Simulation summary

Formula, Symmetry, Case, Functional, Remark, Result
AlYLaCd, #216, -, LAK, -, E_form -0.39 eV per atom
Sn3SiGe4, Cm, at 1 GPa, r²SCAN, without LO-TO splitting, highest-frequency Γ mode without LO–TO splitting 350 cm^-1
Cu2HfY, #123, at the lattice parameters of YHfZn2, MS-B86bl, -, DOS near E_F (about ±0.2 eV) 1.066 states/eV per atom; ⟨v_F⟩ 2.600 10⁵ m/s
A15 AuZr3, -, -, r²SCAN, -, resistivity ρ at 300 K 49.8 uOhm cm
Ca2Pb2IBr7, #8, -, optB88-vdW, -, computed VBM–CBM gap 2.93 eV
Al2Mo, #123, -, r²SCAN, -, product of resistivity and electron mean free path in the ab plane 15.00 10⁻¹⁶ Ω m²; product of resistivity and electron mean free path along the c direction 16.97 10⁻¹⁶ Ω m²
AlBN2, #160, at 5 GPa, r²SCAN, -, lowest zone-center optical phonon frequency (negative if imaginary) 164.7 cm^-1; average lattice thermal conductivity at room temperature 48.81 W/(m·K); κ_ph(300 K) perpendicular to the c axis 53.67 W/(m·K); mean κ_lat of the monoisotopic crystal at room temperature 49.80 W/(m·K)
Y4AsBi2Sb, Cmmm, -, PET-MAD-S 1.6 (machine-learned potential), -, cell volume per atom 29.3 Å^3/atom